With r2SCAN+D3(BJ)-ATM, we obtain for Nb2Se3 in No. 11 a density of electronic states g(E) within roughly 0.2 eV on either side of the Fermi level of 0.455 states/eV per atom.

With DFT (PBEsol), we obtain for hexagonal close-packed metallic rhodium a density of electronic states g(E) within roughly 0.2 eV on either side of the Fermi level of 1.610 states/eV per atom and an average v_F of 4.123 10⁵ m/s.

Calculations on the (100) surface plane of TiCuAl4 in No. 129 (8.0 Å thick film) with DFT (PBE) yield a density of electronic states g(E) within roughly 0.2 eV on either side of the Fermi level of 0.517 states/eV per atom.

Calculations on the (100) surface plane of WCrSi4 in No. 65 (6.6 Å thick film) with DFT (PBE) (remark: doubtful) yield a density of electronic states g(E) within roughly 0.2 eV on either side of the Fermi level of 0.725 states/eV per atom.

With DFT-LDA, we obtain for the (11-20) surface plane of NbVC in No. 156 (7.5 Å thick film) a density of electronic states g(E) within roughly 0.2 eV on either side of the Fermi level of 0.775 states/eV per atom.

Calculations on the (0001) surface plane of Li3Ga2 in No. 166 (9.2 Å thick film) with MS2 yield a density of electronic states g(E) within roughly 0.2 eV on either side of the Fermi level of 0.463 states/eV per atom.

With DFT (PBEsol), we obtain for the (100) surface plane of RuCoSi2 in No. 4 (13.7 Å thick film) a density of electronic states g(E) within roughly 0.2 eV on either side of the Fermi level of 0.527 states/eV per atom, a spin polarisation of the electronic states near the Fermi level of -9.94 % and a largest local spin magnetic moment μ_spin of 0.558 μB.

Calculations on alpha-stannous oxide in No. 129 with DFT-LDA yield a density of electronic states g(E) within roughly 0.2 eV on either side of the Fermi level of 0.053 states/eV per atom.